{"formula": "C8H8S4", "sg": "P21/c", "xc": "r2SCAN+rVV10", "cell volume per atom [Å3/atom]": 12}
{"formula": "MnMo6Te6 (manganese molybdenum telluride)", "sg": "C2/m", "xc": "r2SCAN+rVV10", "cell volume per atom [Å3/atom]": 25}
{"formula": "RbMgScSe3", "sg": "P21/m", "xc": "r2SCAN+rVV10", "cell volume per atom [Å3/atom]": 28}
{"formula": "Chevrel-phase LaMo6Se8", "xc": "r2SCAN", "cell volume per atom [Å3/atom]": 21}